DFT results

compound	symmetry	method	result
SnZrNb2O8	Pmm2	SevenNet-0 (machine-learned potential)	lowest optical phonon at the zone centre (negative if imaginary) -114.9 cm⁻¹
Al4SbP3	P-43m	r2SCAN	theoretical band gap 0.93 eV